Compound  Case  Method  Shortest nonbonded distance from adsorbate Ga to surface H [Å]
GaMe3 adsorbed on 4H-SiC(0001), with one H on each top Si atom  coverage 1.02 per nm², intact  r²SCAN+rVV10  2.48